Calculated properties

a-HfO₂/ML-WSe₂, W atom (bonded to 5 Se at 2.47 to 2.52 Å; 2.9 Å from the defect's centre; 3.0 Å into the monolayer WSe2 from the other interface) at a Se vacancy with added 2 F (charge -1; spin moment 1 μB; 1.3 Å into the monolayer WSe2 from the interface) in a stack | PBEsol ΔSCF on HSE06+D3(BJ) geometries (remark: atoms' shifts narrowly missed their lab check; one small model of the interface) | initial-state part of the W 4f shift (relative to the mean line inside the monolayer WSe2 without the defect) -0.37 eV | final-state (screening) part of the W 4f shift (relative to the mean line inside the monolayer WSe2 without the defect) 0.00 eV